{"compound": "Mg2Pd5Al", "space_group": "Pbam, no. 55", "system": "Cd-for-Mg substitution (Cd_Mg), 1 out of 8", "method": "r2SCAN+SOC", "remark": "doubtful: it includes the strain energy of another functional's geometry", "energy of substitution [eV]": 0.88}
{"compound": "La2Pd3AuSb4", "space_group": "C222, no. 21", "system": "Si-for-Sb substitution (Si_Sb) (site 2 of 3), 1 out of 12", "method": "SG4", "energy of substitution [eV]": -0.23}
{"compound": "LaIr2SnGe", "space_group": "Cmme", "system": "Pt substituting for Ir (5-fold site), 1 in 12", "method": "MACE-MPA-0 (machine-learned potential)", "energy of substitution [eV]": -0.66}
{"compound": "stannite Cu2HgSnSe4", "system": "Fe-for-Sn substitution (Fe_Sn), 1 out of 4", "method": "r2SCAN", "energy of substitution [eV]": 0.45}
{"compound": "TaNb2CN2", "space_group": "P-6m2, no. 187", "system": "Cl-for-N substitution (Cl_N) (next to 3 Nb and 3 Ta), 1 out of 16", "method": "HSE06", "energy of substitution [eV]": 5.68}
{"compound": "Ca3HfZr2N6", "space_group": "C2/m, no. 12", "system": "S-for-N substitution (S_N) (next to 3 Ca, 2 Hf and 1 Zr), 1 out of 18", "method": "mBEEF", "remark": "doubtful: it includes the strain energy of another functional's geometry", "energy of substitution [eV]": 0.55}
{"compound": "Ta2WMoCo8", "space_group": "P3m1, no. 156", "system": "Nb-for-Ta substitution (Nb_Ta) (next to 12 Co, 3 Ta and 1 W), 1 out of 6", "method": "MACE-MPA-0 (machine-learned potential)", "energy of substitution [eV]": 0.16}
{"compound": "MgCo2P2", "space_group": "I4/mmm, no. 139", "system": "Fe-for-Co substitution (Fe_Co), 1 out of 10", "method": "r2SCAN+rVV10", "energy of substitution [eV]": 0.25}
{"compound": "Ti3ZnC2", "space_group": "P63/mmc", "system": "Hf substituting for Ti (3-fold site), 1 in 24", "method": "r2SCAN", "energy of substitution [eV]": 0.14}
{"compound": "Fe3Te8", "space_group": "R-3, no. 148", "system": "Mn-for-Fe substitution (Mn_Fe), 1 out of 9", "method": "PBEsol", "energy of substitution [eV]": 0.12}
{"compound": "BaAuCu", "space_group": "P-6m2, no. 187", "system": "Pt-for-Au substitution (Pt_Au), 1 out of 8", "method": "r2SCAN", "remark": "doubtful", "energy of substitution [eV]": -0.27}
{"compound": "Sn6Ge5Si5", "space_group": "P3m1, no. 156", "system": "Sb-for-Ge substitution (Sb_Ge) (site 3 of 5), 1 out of 15", "method": "PBEsol", "energy of substitution [eV]": 0.54}